[the study of a defect (r2SCAN+rVV10, against HSE06's band edges)] Cd4Te2SeS (I-42m), interstitial Mg: defect formation enthalpy at mid-gap EF under the growth conditions most favourable to the defect = 1.02 eV, interstitial E_f at EF = Eg/2 (elemental chemical potential) = -0.80 eV
[the study of a defect (r2SCAN+rVV10, against HSE06's band edges)] SrSbSe2F (P4/nmm, tetragonal), point defect Cl_Se: defect formation enthalpy at mid-gap EF under the growth conditions most favourable to the defect = -0.63 eV
[the study of a defect (r2SCAN, against HSE06's band edges)] ZnGeO3 ilmenite, point defect Br_i: defect formation enthalpy at mid-gap EF under the growth conditions most favourable to the defect = 7.28 eV, interstitial E_f at EF = Eg/2 (elemental chemical potential) = 6.20 eV
[the study of a defect (r2SCAN, against HSE06's band edges)] InAl3P4 (P-43m, cubic), point defect Pb_P: defect formation enthalpy at mid-gap EF under the growth conditions most favourable to the defect = 2.67 eV
[the study of a defect (r2SCAN+rVV10, against HSE06's band edges)] TiGeTe6 (C2/m), interstitial Pd: defect formation enthalpy at mid-gap EF under the growth conditions most favourable to the defect = 0.59 eV, interstitial E_f at EF = Eg/2 (elemental chemical potential) = -0.38 eV
[the study of a defect (r2SCAN+rVV10, against HSE06's band edges)] In7AlAs8 (F-43m, cubic), point defect Cd_Al: defect formation enthalpy at mid-gap EF under the growth conditions most favourable to the defect = 0.21 eV, mid-gap defect formation energy minimised over sites and allowed chemical potentials = 0.21 eV
[the study of a defect (r2SCAN, against HSE06's band edges)] β-Ga2O3 (C2/m, monoclinic), point defect Cl_i: defect formation enthalpy at mid-gap EF under the growth conditions most favourable to the defect = 5.20 eV, interstitial E_f at EF = Eg/2 (elemental chemical potential) = 4.00 eV
[the study of a defect (r2SCAN+rVV10, against HSE06's band edges)] Ge4TeSe3 (R3m, rhombohedral), point defect H_i: defect formation enthalpy at mid-gap EF under the growth conditions most favourable to the defect = 1.48 eV
[the study of a defect (r2SCAN+rVV10, against HSE06's band edges)] wurtzite InP (P63mc), interstitial Zn: defect formation enthalpy at mid-gap EF under the growth conditions most favourable to the defect = 1.79 eV, interstitial E_f at EF = Eg/2 (elemental chemical potential) = 1.79 eV
[the study of a defect (r2SCAN, against HSE06's band edges, with one trapped carrier's self-interaction removed)] GaAl3O6 (R-3), interstitial Be: defect formation enthalpy at mid-gap EF under the growth conditions most favourable to the defect = 2.69 eV, interstitial E_f at EF = Eg/2 (elemental chemical potential) = -0.04 eV
[the study of a defect (r2SCAN+rVV10, against HSE06's band edges)] In3AlAs4 (P-43m, cubic), point defect Ag_In: defect formation enthalpy at mid-gap EF under the growth conditions most favourable to the defect = 1.67 eV
[the study of a defect (r2SCAN+rVV10, against HSE06's band edges)] InGa7Sb8 (F-43m, cubic), point defect H_i: defect formation enthalpy at mid-gap EF under the growth conditions most favourable to the defect = 2.01 eV